DFT results

## germanium (Ge), Al_Ge–S_Ge pair, at the measured lattice, charge 0, spin 1/2, about C3v symmetry, nucleus: S with 1 Al at 2.41 Å and 3 Ge at 2.51 to 2.52 Å, part of the defect, 2.51 Å from the atom with the most spin
PBEsol on HSE06 geometries results
remark: the cell is far too small for this state; sensitive to the k-mesh
quadrupole coupling constant (QCC) eQV_zz/h for sulfur-33: 7.41 MHz
local spin population from Voronoi analysis: 0.051 electrons